| Compound | Space group | Method | Remark | Formation energy referenced to the Cmcm phases of InVO4 and GaVO4 [meV atom⁻¹] |
|---|---|---|---|---|
| ordered In0.5Ga0.5VO4 | C2/m | HSE06 | doubtful: it includes the strain energy of another functional's geometry | -0.389 |